{"compound": "Cd2Sn2GeTe3Se2", "space_group": "R3m", "method": "r²SCAN, on the structure from r²SCANh, of the electrons alone, at long wavelengths", "index of refraction computed with r²SCAN": 4.060, "birefringence calculated with r²SCAN": 0.922}
{"compound": "HfRaTe3", "space_group": "Pnma, orthorhombic", "method": "r²SCAN+rVV10", "ΔH_f [eV per atom]": -1.3}
{"compound": "BiCoZr", "space_group": "F-43m, cubic", "method": "DFT-r2SCAN", "average volume per atom [Å³/atom]": 20}
{"compound": "Ge2Ir4P10Yb", "space_group": "C2/m, monoclinic", "method": "DFT-r2SCAN", "crystal density [g/cm3]": 8.53, "crystal binding energy relative to isolated atoms [eV per atom]": 4.99}